Simulation summary

K3MnCl5 [I4/mcm, no. 140] / DFT (PBEsol) / net magnetization: 0.6 μB/atom
BaIn2SnO6 [R-3] / SevenNet-0 (machine-learned potential) / G_VRH: 34.61 GPa / Young's modulus (Voigt–Reuss–Hill average): 90.55 GPa / single-crystal elastic constant C11: 185.3 GPa / single-crystal elastic constant C12: 77.59 GPa / single-crystal elastic constant C13: 34.94 GPa / single-crystal elastic constant C33: 96.64 GPa
Hf3PbO [Cmcm, no. 63] / v2-sregTM / electronic DOS in a window of about ±0.2 eV centered on the Fermi energy: 0.550 states/eV per atom
MnCoNi2Al4 [P4/mmm, no. 123] / r2SCAN meta-GGA / mean atomic volume: 12 Å3/atom
SnGaBO4 [Pnma, no. 62] / r2SCAN meta-GGA / calculated band-gap energy: 3.4 eV
Ta6C [P-31m] / DFT (PBEsol) / lowest Γ-point phonon frequency excluding acoustic modes (imaginary reported as negative): 34.66 cm⁻¹
Mg2CdZnTe4 [Cm, no. 8] / vdW-DF-cx / hole eff. mass (directional harmonic avg.): 0.279 m_e
KTlO [C2/m, no. 12] / GLLB-SC / hole eff. mass (directional harmonic avg.): 1.887 m_e
TaPd8 [I4/mmm] / PBEsol+DMFT / calculated band-gap energy: 0.0 eV
ZrMo2O8 [P-3m1, no. 164] / rev-vdW-DF2 (remark: doubtful: the cell is unstable against strain in DFT) / single-crystal elastic constant C44: 7.39 GPa / Poisson's ratio (Hill): 0.377
InAl4As4Sb [I-4m2], +2.4% biaxial strain in the (001) plane, other dimensions held / r2SCAN meta-GGA / calculated direct gap E_g,dir: 1.183 eV
LaSnO2Br [I4mm] / DFT (PBEsol) / calculated direct gap E_g,dir: 2.605 eV